First-principles data

crystal  space group  case  theory  result
Hg2CdS3  C2, no. 5  Zn_Hg, 1 out of 8  HSE06+D3(BJ)  calculated maximum bandgap in the neighbourhood of the Fermi energy 2.114 eV; calculated HOMO-LUMO gap 2.114 eV
AlGa5InSb7  Cm, no. 8  long dopant–dopant distance  HSE  calculated maximum bandgap in the neighbourhood of the Fermi energy 0.737 eV; calculated HOMO-LUMO gap 0.737 eV; E_int of the pair (< 0 for attraction) -0.018 eV